VPO5 (P4/nmm) by HSE06+D3 → calculated min. direct gap 3.415 eV, harmonic mean of the directional hole effective masses 1.950 m_e
Sc₄FeZn₃ (P4/mmm), (110) surface, t_film = 6.8 Å by HSE06 → calculated band-gap energy 0.00 eV